Calculated properties

Formula; System; Functional; Remark; Result
In-Ga-Zn oxide (amorphous, 10:1:1 metal atomic ratio); O atom (bonded to 3 In at 2.05 to 2.07 Å), non-defective cell, melt-quench realization 3; DFT-r2SCAN; "such values missed their lab check; a learned potential made the glass"; "¹⁷O quadrupolar coupling constant C_Q 5.68 MHz; quadrupole asymmetry parameter η 0.41"
magnesium- and hafnium-codoped wurtzite AlN, with 12.5% and 12.5% of cation sites occupied, respectively; zero pressure, one Al36Mg6Hf6N48 SQS, single-domain state; DFT-HSE06; the same calculation in r2SCAN+rVV10 missed its lab check; "piezoelectric modulus d33 15.8 pm/V; piezoelectric modulus d31 -5.6 pm/V; piezoelectric modulus d15 -2.4 pm/V; effective piezoelectric coefficient d33,f of a clamped film along c 10.20 pm/V"
hydroxylated m-HfO2(-111) with 2.3 terminal and 2.3 bridging OH groups per nm²; band of the O-H stretch of hydrogen-bonded OH bonded to two Hf (2 modes per cell) at the reacting site before the step O-H* + Hf(OMe)4 → O-Hf(OMe)3* + MeOH, 1.3 nm² surface cell; rev-vdW-DF2; such values missed their lab check in r2SCAN+rVV10; intensity-weighted centroid of the harmonic frequencies 2947 cm^-1
the gas-phase dissociative ionization e⁻ + RuEt(CO) → Ru(CO) + C2H5⁺ + 2 e⁻; -; ωB97M-V//ωB97X-D3(BJ); not checked against measurements; thermochemical threshold at 0 K 10.41 eV
the gas-phase dissociative ionization e⁻ + Ru(allyl)I(CO) → RuI(CO) + allyl⁺ + 2 e⁻; -; PBE0-D3(BJ)//ωB97X-D3(BJ); "not checked against measurements; a ground state's spin is unsure"; thermochemical threshold at 0 K 11.40 eV
gas-phase dissociation Ni(EtCp)H⁺ → NiH⁺ + EtCp; -; ωB97M-V//ωB97X-D3(BJ); not checked against measurements; E_diss at 0 K 3.67 eV
AlN; Ge-for-Al substitution (Ge_{Al}), charge 0, spin 1/2, about Cs symmetry, nucleus: Al with 4 N at 1.89 to 1.91 Å, 2.94 Å from the atom with the most spin, mean of 2 alike; r2SCAN on HSE06 geometries; this charge is never the stable one; "²⁷Al quadrupolar coupling constant -1.84 MHz; net unpaired spin inside the atomic Voronoi polyhedron 0.023 electrons"
gas-phase dissociative ionization e⁻ + GeHMe → GeH⁺ + CH3 + 2 e⁻; -; r2SCAN-D4//ωB97X-D3(BJ); not checked against measurements; thermochemical threshold at 0 K 10.50 eV
the gas-phase silylation SiH2I2 + Si2H6 → SiH3SiHI2 + SiH4; -; PW6B95-D3(BJ)//ωB97X-D3(BJ); not checked against measurements; 298 K reaction enthalpy -10.3 kJ/mol
baddeleyite (ZrO2); C-for-O substitution (C_{O}), charge -1, spin 1/2, on the O site with 4 Zr at a mean 2.21 Å, about C1 symmetry, nucleus: O with 3 Zr at 2.05 to 2.17 Å, 2.96 Å from the atom with the most spin; r2SCAN on HSE06 geometries; this charge is never the stable one; "C_Q(¹⁷O) -0.56 MHz; net unpaired spin inside the atomic Voronoi polyhedron 0.023 electrons"
calcium- and zirconium-codoped wurtzite GaN, with 8.33% and 8.33% of cation sites occupied, respectively; (0001) film, in-plane biaxial strain -2%, a single quasi-random Ga40Ca4Zr4N48 configuration; r2SCAN+rVV10; the same calculation in HSE06 missed its lab check; calculated energy gap (counting any defect levels) 2.16 eV
the reaction CH3CH2CH2CH* → CH3CH2CH2C* + H* on Co/Si-terminated CoSi(100); -; optB88-vdW//rev-vdW-DF2; not checked against measurements; ΔE of reaction with adsorbates at infinite separation 0.20 eV
corundum (Al2O3); N-for-O substitution (N_{O}), under the most favourable growth conditions for the dopant, Δμ_N = -1.03 eV and Δμ_O = -4.03 eV relative to the elemental phases; r2SCAN with HSE06 band edges; not checked against measurements; "formation energy (charge +2, Fermi level at VBM) 0.27 eV; formation energy (charge +1, Fermi level at VBM) 1.20 eV; formation energy (charge 0, Fermi level at VBM) 2.60 eV; formation energy (charge -1, Fermi level at VBM) 5.75 eV; formation energy for E_F in the middle of the band gap 1.69 eV"
an O vacancy in amorphous In-Zn oxide (In:Zn = 1:2); -; DFT-r2SCAN; "a learned potential made the glass; not checked against measurements; the RPA puts such levels lower in energy; some of its traps are shallow in r2SCAN, and may ionise in a larger cell"; sample-to-sample standard deviation of the ε(+2/0) charge transition level, each charge state at its most stable site 0.16 eV
non-crystalline Ta2O5 with 4.7 surface OH groups per square nanometer; methoxo(methyl)bis(methylcyclopentadienyl)hafnium adsorbed, surface cell area 1.27 nm²; transition-state theory on HSE06-D3(BJ)//r2SCAN+rVV10; "not checked against measurements; one patch of a glass that a learned potential made; the adsorbed molecule has a nearly broken bond; the slab has a lower form"; "Arrhenius desorption activation energy of the intact molecule at 250 °C 1.96 eV; log10 of the molecular desorption rate constant in s⁻¹ at 150 °C -1.6; log10 of the molecular desorption rate constant in s⁻¹ at 250 °C 2.9; log10 of the molecular desorption rate constant in s⁻¹ at 350 °C 5.9; log10 of the molecular desorption rate constant in s⁻¹ at 450 °C 8.1"
(0001) face of ruthenium with atomic oxygen adsorbed in one of every four hcp hollows (2×2 periodicity); "reaction Ru(tmm)(CO)3 → C7H5O3Ru* + H* (by C-H scission, on the surface's metal atoms; Ru(tmm)(CO)3 = tricarbonyl(trimethylenemethane)ruthenium), in-plane cell area 1.01 nm², pressure of the gas 10 Pa"; transition-state theory on rev-vdW-DF2//r2SCAN+rVV10; this method missed its lab check on sticking probabilities; "Arrhenius activation energy E_a with the adsorbed state as initial state, T = 250 °C 1.00 eV; log10 of the rate constant from the adsorbed state in s⁻¹ at 250 °C 4.5; log k_b (base 10, backward reaction, s⁻¹) at 250 °C 9.4; log10 of the reactive sticking probability at 250 °C 0.0"